Computed values

mBEEF run on Ti5Pb3 (P63/mcm), +1.2% uniaxial strain along [0001] finished: mean density of states in a window of roughly ±0.4 eV centred on E_F = 0.960 states/eV per atom